Simulation summary

Compound; Space group; System; Method; Remark; Result
AuAlSe2; Pmn2_1; -; PBEsol+D3(BJ); doubtful: the gap is so narrow that the bands may be inverted; harmonic mean of the directional hole effective masses 0.228 m_0
ordered PdSi0.25Ge0.75; Pm; -; PET-OMAD-S (machine-learned potential); -; "aggregate shear-wave velocity VS 2.347 km/s; Debye temperature from elastic constants 314.8 K"
CaZn2Sb2; P-3m1; (11-20) surface, 6.7 Å film; DFT (PBEsol); -; ionisation energy 4.00 eV
Al2SeS; P-6m2; P substituting for Se, 1 in 18; PBE+D3; -; "total spin magnetic moment of the cell 1 Bohr magnetons; maximum site-projected spin moment 0.140 Bohr magnetons"